Relaxed structures from a DFT study of an ordered monolayer of the phosphonic acid C18H39O3P (R-PO(OH)2 → RPO3H* + ½ H2, R = octadecyl) on bare Cu(110)

They can include metastable forms, forms that only their symmetry keeps from distorting, and reference structures, such as a clean host or a free molecule. Many lattices were held, and may come from another functional. Learned potentials proposed many of the starting structures, and made any amorphous part.

A slab (36 C, 42 Cu, 76 H, 6 O and 2 P atoms), relaxed in rev-vdW-DF2 with the first 14 atoms held:
162
Lattice="-7.5525 3.5603 0 -2.5175 -7.1206 0 0 0 54" pbc="T T F"
Cu -3.776 -5.34 1
Cu -8.811 -1.78 1
Cu -6.294 -1.78 1
Cu -3.776 -1.78 1
Cu -1.259 -1.78 1
Cu -6.294 1.78 1
Cu -3.776 1.78 1
Cu -7.552 -3.56 2.259
Cu -5.035 -3.56 2.259
Cu -2.517 -3.56 2.259
Cu -7.552 0 2.259
Cu -5.035 0 2.259
Cu -2.517 0 2.259
Cu 0 0 2.259
Cu -3.779 -5.342 3.538
Cu -8.81 -1.781 3.528
Cu -1.262 -1.779 3.538
Cu -6.284 1.773 3.542
Cu -3.774 1.774 3.548
Cu -6.294 -1.775 3.552
Cu -3.782 -1.772 3.552
Cu -7.543 -3.568 4.849
Cu -5.039 -3.55 4.83
Cu -2.529 -3.545 4.828
Cu -7.552 0.009 4.828
Cu -7.55 3.544 4.82
Cu -5.022 -0.002 4.875
Cu -2.521 -0.009 4.855
Cu -8.813 -1.78 6.033
Cu -3.776 -5.353 6.094
Cu -1.266 -1.786 6.117
Cu -6.267 -1.732 6.143
Cu -6.291 1.76 6.139
Cu -3.776 1.778 6.124
Cu -3.78 -1.769 6.189
Cu -5.019 -3.581 7.321
Cu -2.549 -3.575 7.348
Cu -7.523 -3.508 7.335
Cu -7.522 3.528 7.293
Cu -7.586 0.006 7.357
Cu -2.493 -0.014 7.369
Cu -5.055 0.05 7.477
O -8.948 -0.652 8.902
O -2.419 -6.573 9.343
O -7.516 -2.75 9.301
O -2.331 0.335 9.401
O -4.866 0.746 9.372
H -3.468 -6.494 9.519
H -6.437 -3.791 9.733
P -8.793 -1.985 9.659
O -5.66 -4.451 9.758
P -3.527 1.127 9.975
H -8.592 0.54 11.043
C -8.881 -1.562 11.415
H -7.096 -0.312 11.41
H -2.401 -5.034 11.672
C -8.162 -0.235 11.701
C -3.565 0.867 11.78
H -4.296 0.055 11.938
H -8.474 -2.4 12.008
H -7.165 -4.381 12.065
H -4.65 -3.884 12.106
H -2.578 0.471 12.083
C -6.437 -5.009 12.614
H -0.868 -1.224 12.751
H -6.766 1.74 12.868
C -5.222 -4.163 13.01
H -6.183 -2.23 13.104
C -8.275 0.22 13.156
C -7.768 1.652 13.331
H -1.777 -3.403 13.487
H -4.437 1.79 13.534
H -4.548 -4.782 13.637
H -3.715 -1.871 13.554
C -5.613 -2.898 13.779
H -7.709 -0.463 13.817
H -2.897 -6.441 14.412
H -8.773 -3.437 14.389
C -4.427 -2.127 14.364
H -5.382 -0.187 14.387
H -6.306 -3.167 14.6
C -7.695 2.117 14.784
C -9.736 -3.558 14.925
H -2.944 0.174 14.937
H -3.871 -2.785 15.062
C -4.847 -0.849 15.095
H -1.134 -1.556 15.263
H -7.014 1.451 15.347
C -3.683 -0.081 15.723
H -4.644 1.861 15.735
H -8.103 -1.568 15.944
H -5.584 -1.104 15.883
H -2.213 -4.541 16.013
H -4.708 -4.942 16.28
C -9.559 -3.108 16.375
H -3.15 -0.741 16.436
C -4.112 1.199 16.445
C -9.053 -1.672 16.506
H -2.967 -6.775 16.915
H -8.852 -3.791 16.884
H -6.356 -3.184 16.999
C -5.461 -5.156 17.065
H -4.849 0.948 17.233
H -7.359 0.288 17.499
H -3.917 -2.919 17.596
H -1.459 -2.661 17.596
C -5.866 -3.845 17.741
H -4.951 -5.803 17.806
C -8.831 -1.231 17.952
C -8.301 0.197 18.076
H -5.532 -1.12 18.325
C -4.682 -3.113 18.374
H -8.123 -1.927 18.441
H -2.227 -4.883 18.515
H -6.631 -4.05 18.517
H -3.082 -0.917 18.892
H -4.198 -3.781 19.113
C -5.049 -1.796 19.058
H -6.562 2.131 19.061
H -0.653 -0.796 19.18
C -8.052 0.63 19.52
H -4.64 0.918 19.65
C -7.5 2.049 19.647
C -3.841 -1.096 19.68
H -5.81 -1.988 19.841
H -7.349 -0.079 19.997
H -1.442 -3.011 20.094
H -4.691 -6.081 20.196
H -3.362 -1.778 20.409
C -4.167 0.226 20.374
H -8.245 -3.165 20.651
H -2.331 -6.08 20.764
H -6.205 -4.198 20.947
C -2.935 0.891 20.987
C -7.233 2.465 21.092
C -9.187 -3.242 21.23
H -4.922 0.05 21.165
H -3.736 -4.104 21.433
H -6.533 1.746 21.556
C -5.733 -4.891 21.671
H -0.62 -1.174 21.672
H -2.477 0.199 21.72
C -4.474 -4.241 22.247
H -5.179 -2.175 22.234
H -7.403 -1.355 22.258
H -9.039 -0.698 22.334
H -6.474 -5.039 22.48
C -8.924 -2.833 22.679
C -8.355 -1.421 22.819
C -4.732 -2.901 22.934
H -4.005 -4.939 22.965
H -8.227 -3.556 23.145
H -2.314 -6.47 23.256
H -3.801 -2.459 23.325
H -5.429 -3.016 23.78
H -6.547 0.463 23.873
H -8.181 1.158 23.929
C -8.12 -0.997 24.268
C -7.521 0.404 24.389
H -7.453 -1.731 24.758
H -9.078 -1.042 24.818
H -7.362 0.691 25.439

A slab (36 C, 42 Cu, 76 H, 6 O and 2 P atoms), relaxed in rev-vdW-DF2 with the first 14 atoms held:
162
Lattice="-7.5525 3.5603 0 -2.5175 -7.1206 0 0 0 54" pbc="T T F"
Cu -3.776 -5.34 1
Cu -8.811 -1.78 1
Cu -6.294 -1.78 1
Cu -3.776 -1.78 1
Cu -1.259 -1.78 1
Cu -6.294 1.78 1
Cu -3.776 1.78 1
Cu -7.552 -3.56 2.259
Cu -5.035 -3.56 2.259
Cu -2.517 -3.56 2.259
Cu -7.552 0 2.259
Cu -5.035 0 2.259
Cu -2.517 0 2.259
Cu 0 0 2.259
Cu -6.297 -5.337 3.532
Cu -3.783 -5.331 3.548
Cu -6.298 -1.782 3.546
Cu -3.77 -1.792 3.544
Cu -1.258 -1.791 3.545
Cu -6.297 1.779 3.542
Cu -8.815 -1.772 3.554
Cu -2.532 -7.107 4.805
Cu -5.041 -3.551 4.844
Cu -7.567 -3.544 4.845
Cu -5.039 -0.016 4.819
Cu -2.522 -0.008 4.84
Cu -2.507 -3.566 4.873
Cu -7.554 -0.009 4.86
Cu -6.303 -5.329 6.048
Cu -3.767 -5.297 6.126
Cu -6.312 -1.797 6.148
Cu -3.792 -1.809 6.139
Cu -1.268 -1.776 6.117
Cu -6.299 1.791 6.096
Cu -8.807 -1.772 6.187
Cu -10.048 -3.556 7.285
Cu -5.029 -0.021 7.265
Cu -2.485 0.028 7.31
Cu -7.569 -3.587 7.424
Cu -5.092 -3.578 7.407
Cu -2.566 -3.539 7.442
Cu -7.564 0.016 7.362
O -6.331 -4.209 9.147
O -5.051 0.645 9.198
O -2.563 0.641 9.21
O -7.475 0.469 9.336
O -2.484 -3.014 9.355
H -6.084 0.744 9.445
P -3.768 1.474 9.684
H -1.694 -0.466 9.971
P -1.206 -2.664 10.101
O -1.097 -1.122 10.466
H -8.464 -1.916 10.872
H -3.893 -0.824 11.079
H -2.551 -5.098 11.413
C -3.798 1.315 11.491
C -9.036 -1.41 11.672
C -8.699 0.085 11.71
H -5.284 -5.61 11.837
H -5.356 -0.167 11.79
C -4.253 -0.12 11.849
H -4.447 2.086 11.939
H -7.679 0.243 12.103
H -8.911 -4.099 12.293
H -1.831 -2.939 12.388
H -4.029 -2.692 12.545
C -8.725 -2.065 13.02
H -0.271 0.056 13.12
C -9.235 -3.497 13.164
H -7.629 -2.051 13.175
C -3.792 -0.647 13.208
H -2.685 -0.637 13.245
H -5.411 -2.066 13.441
C -4.303 -2.076 13.426
H -9.148 -1.448 13.837
H -6.437 0.917 13.818
H -3.963 -4.784 13.966
H -4.137 0.011 14.028
H -7.652 -4.16 14.482
C -8.761 -4.15 14.463
H -7.868 1.551 14.638
C -3.79 -2.752 14.697
H -2.681 -2.741 14.699
C -6.76 1.549 14.668
H -5.389 -4.207 14.837
C -4.28 -4.194 14.849
H -9.067 -3.521 15.322
H -6.505 -1.135 15.288
H -1.46 0.204 15.416
H -4.097 -2.162 15.582
C -6.289 0.906 15.972
H -5.181 0.901 15.997
C -3.783 -4.877 16.124
H -2.674 -4.876 16.13
H -7.914 -0.512 16.152
C -6.805 -0.52 16.159
H -2.878 0.808 16.281
C -1.769 0.809 16.291
H -6.519 -3.223 16.733
H -6.605 1.532 16.829
H -1.508 -1.904 16.888
H -4.089 -4.277 17.003
C -6.312 -1.187 17.441
H -5.203 -1.189 17.448
H -2.686 -6.995 17.579
H -7.927 -2.617 17.612
C -6.818 -2.619 17.612
C -1.277 0.138 17.575
H -2.907 -1.273 17.762
C -1.799 -1.288 17.761
H -4.014 1.787 18.191
H -6.616 -0.58 18.316
H -4.091 -6.366 18.447
H -1.541 -3.998 18.36
C -6.314 -3.293 18.887
H -5.205 -3.299 18.882
C -1.302 -1.956 19.044
H -7.746 1.589 19.042
C -6.824 -4.723 19.067
H -5.416 2.404 19.072
H -2.932 -3.366 19.246
C -1.824 -3.381 19.235
H -4.038 -0.312 19.672
H -6.606 -2.686 19.765
H -9.11 -2.531 19.837
H -1.592 -1.338 19.916
H -5.208 -5.402 20.334
C -3.799 1.732 20.345
C -8.868 -0.487 20.514
H -7.759 -0.501 20.501
C -4.32 0.309 20.545
H -5.429 0.325 20.557
H -2.942 -5.458 20.733
C -9.386 -1.911 20.713
H -6.599 -4.768 21.218
H -4.053 -2.398 21.156
H -6.651 2.507 21.317
H -1.597 -3.428 21.388
C -3.81 -0.353 21.825
H -2.702 -0.371 21.808
C -8.867 -2.576 21.989
H -7.759 -2.606 21.959
H -5.443 -1.757 22.04
C -4.335 -1.774 22.027
C -6.887 3.129 22.203
H -0.44 -0.397 22.262
H -4.061 -4.501 22.643
H -4.088 0.27 22.697
H -6.668 0.395 22.791
H -9.128 -1.948 22.863
C -3.828 -2.435 23.309
H -2.722 -2.44 23.299
H -5.233 2.413 23.393
C -4.348 -3.861 23.494
C -6.336 2.448 23.457
H -5.448 -3.874 23.56
C -6.883 1.035 23.663
H -7.977 1.05 23.799
H -4.121 -1.816 24.178
H -6.569 3.071 24.341
H -3.952 -4.324 24.411
H -6.443 0.553 24.55

A slab (36 C, 42 Cu, 76 H, 6 O and 2 P atoms), relaxed in rev-vdW-DF2 with the first 14 atoms held:
162
Lattice="7.5525 7.1206 0 -5.035 3.5603 0 0 0 54" pbc="T T F"
Cu -1.259 1.78 1
Cu 1.259 1.78 1
Cu -1.259 5.34 1
Cu 1.259 5.34 1
Cu 3.776 5.34 1
Cu 1.259 8.901 1
Cu 3.776 8.901 1
Cu 0 0 2.259
Cu -2.517 3.56 2.259
Cu 0 3.56 2.259
Cu 2.518 3.56 2.259
Cu 0 7.121 2.259
Cu 2.517 7.121 2.259
Cu 5.035 7.121 2.259
Cu 1.263 5.338 3.548
Cu 3.78 5.336 3.543
Cu 1.256 8.909 3.547
Cu -1.262 1.78 3.563
Cu 1.263 1.769 3.564
Cu -1.263 5.339 3.565
Cu 3.774 8.912 3.554
Cu -0.007 3.548 4.826
Cu 2.514 7.128 4.84
Cu 0.009 0.017 4.871
Cu -2.522 3.548 4.885
Cu 2.516 3.56 4.856
Cu 0.004 7.108 4.853
Cu 5.041 7.132 4.864
Cu 1.229 5.332 6.126
Cu 3.777 5.35 6.062
Cu 1.277 8.905 6.133
Cu -1.262 1.772 6.197
Cu 1.28 1.804 6.166
Cu -1.275 5.318 6.175
Cu 3.786 8.879 6.158
Cu -0.004 3.555 7.349
Cu 2.484 7.115 7.334
Cu -4.999 3.59 7.382
Cu 2.492 3.572 7.413
Cu -0.025 7.128 7.367
Cu 5.069 7.09 7.393
Cu -2.491 3.532 7.466
O 3.85 4.103 8.95
O -3.835 3.541 9.14
O 2.406 6.242 9.07
O 4.932 6.417 9.392
P 3.641 5.511 9.586
H 1.252 9.371 9.803
H 4.68 7.848 10.067
O 2.118 8.909 10.128
P 3.431 9.734 10.325
O 4.572 8.7 10.627
H 1.815 3.832 10.935
C 3.406 5.246 11.356
H 1.252 5.444 11.383
C 2.007 4.675 11.625
H -0.056 0.697 11.72
H 4.194 4.555 11.703
C -4.246 3.557 11.859
H -3.33 4.171 11.926
H 3.549 6.211 11.876
H 1.598 8.465 12.402
H 0.157 2.95 12.473
C 1.832 4.179 13.057
C 3.127 9.824 13.132
H 3.937 9.075 13.176
H 2.579 3.386 13.255
C 0.433 3.621 13.31
H -0.309 4.445 13.289
H 5.996 6.317 13.254
C 1.772 9.12 13.272
H 2.052 4.993 13.777
H 0.138 6.942 13.823
H -1.268 1.563 13.94
H -4.277 3.367 14.004
H 1.109 2.069 14.646
C 0.324 2.85 14.623
H 2.476 7.527 14.557
C 1.669 8.286 14.553
H 4.543 4.779 14.705
C 0.318 7.583 14.709
C -1.039 2.196 14.821
H -1.825 2.977 14.84
H -1.371 5.432 15.26
H 4.872 7.151 15.357
H 1.853 8.928 15.437
H 0.545 3.522 15.475
H 0.998 5.955 15.966
C 0.207 6.731 15.976
H -0.328 0.582 16.074
C -1.13 1.346 16.086
C -1.158 6.06 16.148
H 3.087 3.276 16.163
C 5.071 7.778 16.249
H 4.269 8.542 16.264
H -2.858 3.918 16.699
H 3.407 5.617 16.763
H 0.416 7.363 16.863
H -0.927 1.979 16.973
H -0.482 4.421 17.394
C -1.267 5.202 17.411
H 5.767 6.144 17.485
C 4.971 6.914 17.504
H 1.615 1.761 17.612
C -2.635 4.541 17.588
C 3.611 6.237 17.658
H 2.818 7.009 17.676
H 3.231 9.507 18.127
H 1.927 4.081 18.175
H -1.048 5.829 18.299
H 5.176 7.537 18.397
H -1.95 2.9 18.825
C -2.739 3.677 18.846
H 4.292 4.593 18.89
C 3.502 5.369 18.91
H 0.142 0.223 19.045
C -4.103 3.007 19.018
C 2.138 4.702 19.068
H 1.35 5.48 19.086
H 0.44 2.553 19.618
H 1.764 7.976 19.554
H -2.523 4.3 19.736
H 3.713 5.989 19.804
H 4.137 8.48 20.246
H 2.818 3.06 20.3
C 2.032 3.84 20.324
C 3.35 9.259 20.273
C 1.984 8.596 20.446
C 0.667 3.178 20.505
H -0.118 3.957 20.533
H 1.199 9.376 20.469
H 0.294 6.447 20.968
H -1.046 1.062 21.091
H 2.255 4.462 21.213
H 3.573 9.878 21.164
H 1.361 1.533 21.725
H 2.654 6.946 21.681
C 1.872 7.73 21.701
C 0.581 2.318 21.766
C 0.5 7.076 21.856
H -0.28 7.861 21.857
C -0.781 1.663 21.983
H -1.561 2.445 22.064
H -1.214 4.969 22.328
H 0.83 2.94 22.648
H 5.075 6.63 22.557
H 2.087 8.347 22.595
H 1.134 5.44 23.129
C 0.353 6.225 23.118
H 7.506 7.112 23.138
C -0.828 0.77 23.224
C -1.027 5.578 23.232
H -1.795 6.372 23.224
C 5.36 7.235 23.434
H 4.575 7.995 23.577
H 0.541 6.854 24.01
H -0.561 1.37 24.114
H 5.354 6.573 24.314
H -0.455 3.901 24.507
H -2.201 4.248 24.51
C -1.202 4.712 24.478
H -1.079 5.309 25.397

A slab (36 C, 42 Cu, 76 H, 6 O and 2 P atoms), relaxed in rev-vdW-DF2 with the first 14 atoms held:
162
Lattice="-7.5525 3.5603 0 -2.5175 -7.1206 0 0 0 54" pbc="T T F"
Cu -3.776 -5.34 1
Cu -8.811 -1.78 1
Cu -6.294 -1.78 1
Cu -3.776 -1.78 1
Cu -1.259 -1.78 1
Cu -6.294 1.78 1
Cu -3.776 1.78 1
Cu -7.552 -3.56 2.259
Cu -5.035 -3.56 2.259
Cu -2.517 -3.56 2.259
Cu -7.552 0 2.259
Cu -5.035 0 2.259
Cu -2.517 0 2.259
Cu 0 0 2.259
Cu -3.781 -5.328 3.526
Cu -8.813 -1.771 3.55
Cu -3.779 -1.788 3.544
Cu -1.248 -1.798 3.54
Cu -6.289 1.772 3.547
Cu -3.788 1.786 3.538
Cu -6.299 -1.777 3.554
Cu -2.519 -7.113 4.818
Cu -5.058 -3.537 4.834
Cu -2.519 -0.013 4.783
Cu -2.518 -3.557 4.85
Cu -7.568 -3.532 4.858
Cu -7.535 -0.02 4.873
Cu -5.035 -0.028 4.862
Cu -3.795 -5.293 6.048
Cu -1.258 -1.836 6.11
Cu -6.301 1.778 6.099
Cu -3.792 1.786 6.074
Cu -6.297 -1.778 6.224
Cu -3.793 -1.837 6.158
Cu -8.8 -1.718 6.164
Cu -2.586 -7.074 7.239
Cu -2.507 -0.045 7.201
Cu -7.607 -3.568 7.367
Cu -5.086 -3.612 7.385
Cu -4.951 -0.003 7.377
Cu -2.519 -3.531 7.458
Cu -7.507 0.044 7.469
O -3.087 -6.587 9.132
H -5.793 -5.524 9.341
O -5.015 -4.849 9.289
O -4.589 0.732 9.296
O -8.342 -4.209 9.449
O -2.663 -4.031 9.398
O -7.175 0.671 9.351
H -9.245 -3.732 9.484
P -3.514 -5.232 9.751
P -5.902 1.331 9.84
H -1.312 -0.582 11.14
H -2.832 0.246 11.421
C -3.602 -5.584 11.527
H -4.958 -0.65 11.59
C -5.814 1.347 11.645
H -7.447 -1.01 11.807
C -1.786 0.188 11.773
H -2.559 -5.608 11.896
H -4.987 2.041 11.879
H -4.107 -4.745 12.037
H -6.74 1.81 12.033
C -5.561 -0.032 12.279
H -5.899 -2.773 12.645
H -1.734 -2.389 12.694
C -6.811 -0.813 12.691
H -3.347 -1.745 12.973
C -1.761 -0.291 13.225
H -4.937 0.115 13.179
H -8.31 -3.171 13.272
C -6.413 -2.121 13.38
C -2.311 -1.715 13.358
H -7.414 -0.197 13.387
H -0.721 -0.263 13.605
H -2.336 0.399 13.872
H -6.497 -4.788 14.022
C -7.554 -2.898 14.034
H -2.339 -4.345 14.228
H -5.658 -1.893 14.16
H -3.925 -3.652 14.578
H -6.373 1.817 14.626
C -7.055 -4.158 14.744
C -2.285 -2.254 14.787
H -8.075 -2.248 14.764
C -2.871 -3.661 14.918
H -1.242 -2.255 15.162
H -4.504 0.276 15.386
C -5.636 2.122 15.395
H -6.316 -3.866 15.516
H -2.839 -1.563 15.454
H -2.904 -6.306 15.781
H -6.91 -0.289 15.93
C -5.097 0.879 16.103
H -6.196 2.745 16.121
H -4.468 -5.589 16.171
C -2.801 -4.217 16.34
C -3.406 -5.614 16.484
H -5.088 -1.863 16.641
H -1.744 -4.241 16.671
C -6.186 0 16.717
H -4.385 1.188 16.894
H -3.313 -3.522 17.033
H -7.479 -2.397 17.267
C -5.641 -1.26 17.389
H -0.856 -1.148 17.352
H -6.762 0.592 17.457
H -2.436 -0.453 17.714
C -3.308 -6.175 17.903
H -5.676 -4.011 17.928
C -6.726 -2.122 18.032
C -1.378 -0.459 18.045
H -2.247 -6.19 18.219
H -4.896 -0.975 18.158
H -3.819 -5.49 18.606
H -8.061 -4.475 18.631
C -6.189 -3.393 18.691
H -7.271 -1.519 18.787
H -1.276 -3.112 18.941
H -2.888 -2.464 19.24
H -3.75 0.986 19.243
C -7.276 -4.224 19.372
H -5.412 -3.122 19.433
C -1.296 -1.012 19.468
C -1.843 -2.433 19.607
H -7.795 2.568 19.807
H -6.136 0.563 19.942
C -4.244 1.608 20.014
H -7.778 -3.606 20.144
H -1.843 -0.339 20.156
H -9.24 -1.506 20.532
H -4.365 -1.127 20.568
C -5.351 0.797 20.689
H -5.978 -5.268 20.757
H -3.326 -4.471 20.794
C -1.79 -2.963 21.04
C -2.29 -4.401 21.181
H -6.767 -1.524 21.216
C -4.867 -0.502 21.332
H -8.303 0.66 21.412
H -5.843 1.425 21.458
H -2.385 -2.302 21.697
H -5.039 -3.265 21.884
C -5.997 -1.305 21.98
H -9.753 -3.456 22.078
H -4.095 -0.273 22.093
H -3.817 -6.4 22.431
C -2.248 -4.92 22.618
C -5.528 -2.609 22.624
H -6.494 -0.675 22.74
C -2.762 -6.352 22.764
H -8.762 -1.305 22.996
H -6.37 -3.17 23.064
H -2.842 -4.25 23.268
H -4.798 -2.416 23.427
H -7.705 1.665 23.678
H -1.755 -1.233 24.056
C -2.655 -6.894 24.19
C -0.689 -1.192 24.335
H -9.148 -3.312 24.505
H -3.191 -6.214 24.878
H -0.599 -1.561 25.368
